DFT results

Q: What does r2SCAN give for an O atom (bonded to 2 In and 2 Zn; 2.57 Å from the defect) at interstitial H (charge -1; as a hydroxyl; nearest metals Ga at 2.4 Å, Zn at 2.5 Å, Ga at 2.6 Å, Zn at 2.6 Å and Zn at 3.0 Å) in low-density amorphous InGaZnO4 (5.24 g/cm³) (remark: not checked against measurements; a learned potential made the glass; metals trap two of the electrons, and in HSE06 such forms are almost never as stable as charge +1; includes a lasting rearrangement of the glass; without the cell's charged background, about 0.2 eV higher per unit of positive charge; with the core hole its sign may differ)?
A: The O 1s binding energy shift in the initial-state approximation, relative to the O mean in the pristine film is -0.01 eV and the change in the atom's initial-state O 1s binding energy on introducing the defect is -0.14 eV.